{"compound": "Ru₄Si₃", "space_group": "Pnma, No. 62", "method": "r²SCAN", "bulk modulus K [GPa]": 253}
{"compound": "KLa₃Hf₄Sb₂Te₂O₂₄", "space_group": "P-3, No. 147", "system": "face: (1 0 4)", "method": "r²SCAN", "proportion of the equilibrium crystal habit covered by {104} faces [%]": 27}